Calculated properties

[harmonic transition-state theory on optB88-vdW//rev-vdW-DF2] reaction RuO(cymene)* → Ru(cymene)* + O* on Ru(10-11), cymene: p-cymene (remark: the same calculation in rev-vdW-DF2 missed its lab check on barriers): log10 k_b (s⁻¹ per site, unit coverages) at 300 °C = 5.5
[harmonic transition-state theory on r2SCAN+rVV10//rev-vdW-DF2] decomposition of adsorbed CNH2 into adsorbed NH2 and adsorbed C on Al/Cu-terminated θ-CuAl2(101) (remark: the same calculation in rev-vdW-DF2 missed its lab check on barriers; the surface itself rearranges): log10 k_b (s⁻¹ per site, unit coverages) at 300 °C = -1.8
[harmonic transition-state theory on rev-vdW-DF2] SiH2I2* → SiHI2* + H* on CoSi(100) (Co/Si-terminated) with 3.2 nm⁻² of preadsorbed N,N'-dimethylacetamidinate, 1.56 nm² cell, Me-amd: N,N'-dimethylacetamidinate (remark: this method missed its lab check on clean surfaces' barriers; the layer rearranges into a lower form than its reference; the layer has a lower arrangement that the search missed; the barrier may be too low, as DFT didn't follow the whole path): log10 k_b (s⁻¹ per site, unit coverages) at 300 °C = 0.5
[harmonic transition-state theory on r2SCAN+rVV10//rev-vdW-DF2] Mo(C6H6)2* dissociation to Mo(C6H6)* + C6H6* on β-Mo2N(001) (Mo/N termination) (remark: the same calculation in rev-vdW-DF2 missed its lab check on barriers; the path may rise further; a lower path, on which other bonds change too, may exist; only an estimate, as no saddle converged): log10 k_b (s⁻¹ per site, unit coverages) at 300 °C = -23.4, log₁₀ of the surface reaction probability per collision from the gas phase at 300 °C = 0.0
[harmonic transition-state theory on r2SCAN+rVV10//rev-vdW-DF2] the reaction Ti(CH3)2Cp2* → Ti(CH3)Cp2* + CH3* on Si/Ti-terminated C54-TiSi2(131) (axes a < b < c) (remark: the same calculation in rev-vdW-DF2 missed its lab check on barriers; an adsorbate's ring lies on the surface, and has nearly left its metal; the barrier may be too low, as DFT didn't follow the whole path): log10 k_b (s⁻¹ per site, unit coverages) at 300 °C = 1.7
[harmonic transition-state theory on optB88-vdW//rev-vdW-DF2] step SiH2Cl2* → SiH2Cl* + Cl* on Cp-precovered NiSi(111) (Ni/Si termination, 1.9 Cp nm⁻²), slab area 1.54 × 10⁻¹⁴ cm² per cell (remark: the same calculation in rev-vdW-DF2 missed its lab check on clean surfaces' barriers; getting through the layer probably has a higher barrier; only an estimate, as no saddle converged): log10 k_b (s⁻¹ per site, unit coverages) at 300 °C = -2.5, log10 of the unblocked reaction probability per gas-surface encounter at 300 °C (no blocking by the layer) = -0.8
[harmonic transition-state theory on r2SCAN+rVV10//rev-vdW-DF2] elementary step SiH3Cl* → SiH3* + Cl* on the Cl-precovered (9.2 per nm²) Si-terminated TaSi2(10-12) surface, slab area 1.53 × 10⁻¹⁴ cm² per cell (remark: the same calculation in rev-vdW-DF2 missed its lab check on clean surfaces' barriers; the surface itself rearranges; the layer rearranges into a higher form than its reference, and a lower one may exist; an adsorbed state may be short-lived; the layer has a lower arrangement that the search missed; the barrier may be too high, as the path starts above the reactants' lowest state; counts from the reactant's rearranged layer; the top may be too high, as its layer is in a higher form than the reactant's; may include a further rebuilding of the surface; the layer is metastable): log10 k_b (s⁻¹ per site, unit coverages) at 300 °C = 0.8
[harmonic transition-state theory on r2SCAN+rVV10//rev-vdW-DF2] Ni(tmeda)Cl2* + AlI3* -> Ni(tmeda)Cl* + AlClI3* on the Al-terminated (10-11) surface of Ni2Al3, tmeda: tetramethylethylenediamine (remark: the same calculation in rev-vdW-DF2 missed its lab check on barriers; an adsorbate has partly split; further bonds break past the saddle): log10 k_b (s⁻¹ per site, unit coverages) at 300 °C = 9.3
[harmonic transition-state theory on r2SCAN+rVV10//rev-vdW-DF2] SiH2Cl2* → SiH2Cl* + Cl* on the Si-terminated MnP-type RhSi(011) surface (b < a < c setting) with 12.6 Si nm⁻² preadsorbed, slab area 1.58 × 10⁻¹⁴ cm² per cell (remark: the same calculation in rev-vdW-DF2 missed its lab check on clean surfaces' barriers; the surface itself rearranges; the search may have missed a lower arrangement of the layer): log10 k_b (s⁻¹ per site, unit coverages) at 300 °C = -0.4
[harmonic transition-state theory on RPBE//rev-vdW-DF2] ALD surface step NH3* + F* → NH2* + HF* on Mo(321) with 10.8 nm⁻² of preadsorbed F, slab area 1.11 × 10⁻¹⁴ cm² per cell: log10 k_b (s⁻¹ per site, unit coverages) at 300 °C = 6.7
[harmonic transition-state theory on r2SCAN+rVV10//rev-vdW-DF2] reaction CHC* → CH* + C* on Ru/Si-terminated CsCl-type RuSi(110) precovered with 14.4 Si per nm², slab area 0.97 × 10⁻¹⁴ cm² per cell (remark: the same calculation in rev-vdW-DF2 missed its lab check on clean surfaces' barriers; the surface itself rearranges; an adsorbed state may be short-lived): log10 k_b (s⁻¹ per site, unit coverages) at 300 °C = -11.0
[harmonic transition-state theory on optB88-vdW//rev-vdW-DF2] the reaction RhCp(CO)2* + O* → RhCp(CO)* + CO2* on Rh(100) (remark: the same calculation in rev-vdW-DF2 missed its lab check on barriers; a ligand is bound by another atom than usual; an adsorbate's ring lies on the surface, and has nearly left its metal; only an estimate, as no saddle converged): log10 k_b (s⁻¹ per site, unit coverages) at 300 °C = 5.9
[harmonic transition-state theory on optB88-vdW//rev-vdW-DF2] reaction AlH2(acac)* → AlH(acac)* + H* on Al-terminated NiAl(100), acac: acetylacetonate (remark: the same calculation in rev-vdW-DF2 missed its lab check on barriers): log10 k_b (s⁻¹ per site, unit coverages) at 300 °C = 10.4, log₁₀ of the surface reaction probability per collision from the gas phase at 300 °C = 0.0
[harmonic transition-state theory on rev-vdW-DF2] elementary step cyclo[C(CH3)(SiI2)CHCHCHCH]* → cyclo[C(CH3)(SiI)CHCHCHCH]* + I* on ScSi(010) (Sc/Si termination, lattice parameters c < a < b) (remark: this method missed its lab check on barriers; further bonds break past the saddle): log10 k_b (s⁻¹ per site, unit coverages) at 300 °C = 5.3
[harmonic transition-state theory on RPBE//rev-vdW-DF2] the reaction AlCpI2* → AlCpI* + I* on Al/Cu-terminated η2-CuAl(001) (axes b < c < a) (remark: an adsorbate has partly split; the barrier may be too low, as DFT didn't follow the whole path): log10 k_b (s⁻¹ per site, unit coverages) at 300 °C = 9.9
[harmonic transition-state theory on rev-vdW-DF2] ALD surface step BH3* + F* → BH2* + HF* on Ir(211) with 12.8 nm⁻² of preadsorbed F, slab area 1.09 × 10⁻¹⁴ cm² per cell (remark: this method missed its lab check on clean surfaces' barriers; a bond is so stretched that an adsorbate may be little more than its pieces; the layer rearranges into a higher form than its reference, and a lower one may exist; an adsorbed state may be short-lived): log10 k_b (s⁻¹ per site, unit coverages) at 300 °C = -1.5